Within r2SCAN+U+rVV10, KNa2CrBr6 (R3) is found to have a CBM effective mass of 12.00 m_0. Within HSE06, Sr4Zr4O11 (P1) is found to have a theoretical electronic band gap of 1.16 eV. Within r²SCAN, BaGa2Al (Pnma) is found to have a Ba 5p electron count per atom (filled states) of 5.9, a barycentre of the filled part of the Ba 5p band referenced to the Fermi energy of -13.55 eV, a Ga 4s electron count per atom (filled states) of 1.2, a barycentre of the filled part of the Ga 4s band referenced to the Fermi energy of -6.26 eV, a Ga 4p electron count per atom (filled states) of 2.5 and a barycentre of the filled part of the Ga 4p band referenced to the Fermi energy of -2.49 eV. In the lab, GeTe (R3m) shows an optical gap of 0.8 eV (crystalline, approximate absorption edge, probably Burstein-shifted above the true gap). GeTe (Pmmn) was studied in r2SCAN+rVV10, where its theoretical electronic band gap equals 0.23 eV. Within r²SCAN, CoAsS (Pmn21) is found to have an average Bader volume per Co atom of 10.2 Å3, an average Bader volume per As atom of 16.6 Å3 and an average Bader volume per S atom of 17.3 Å3. Ba2Au6InSi (R-3m) was studied in r²SCAN, where its electronic density of states at the Fermi level N(E_F) equals 0.34 per eV per atom. Within r²SCAN, MgV2Se4 (C2/m) is found to have a CBM effective mass of 2.40 m_0. Within r²SCAN, Sc3Al5 (Pnma) is found to have a Sc 3d electron count per atom (filled states) of 2.0, a barycentre of the filled part of the Sc 3d band referenced to the Fermi energy of -1.55 eV, an Al 3p electron count per atom (filled states) of 2.3 and a barycentre of the filled part of the Al 3p band referenced to the Fermi energy of -2.93 eV. Tl3La2NdSe6 (C2/m) was studied in r2SCAN+rVV10, where its electric field gradient V_zz at La equals 3.30 ×10²¹ V/m², its quadrupole asymmetry parameter for lanthanum equals 0.06, its size of the La NMR quadrupolar coupling C_Q equals 16.5 MHz and its highest ν_NQR(La) equals 3.53 MHz. Within r²SCAN, BiMgF5 (C2/c) is found to have an energy above the convex hull of 61 meV per atom, a cohesive energy of 4.27 eV/atom, a density ρ of 5.19 g cm⁻³ and a SOC-corrected formation energy of -2.987 eV/atom. TiMoNi6 (Pmm2) was studied in r²SCAN, where its size of the Mo NMR quadrupolar coupling C_Q equals 1.57 MHz and its highest ν_NQR(Mo) equals 0.463 MHz. Pu4C2Cl5 (Immm) was studied in r²SCAN, where its Pu 6d electron count per atom (filled states) equals 1.6, its barycentre of the filled part of the Pu 6d band referenced to the Fermi energy equals -4.27 eV, its Pu 5f electron count per atom (filled states) equals 5.4, its barycentre of the filled part of the Pu 5f band referenced to the Fermi energy equals -1.13 eV, its C 2p electron count per atom (filled states) equals 3.0 and its barycentre of the filled part of the C 2p band referenced to the Fermi energy equals -4.02 eV.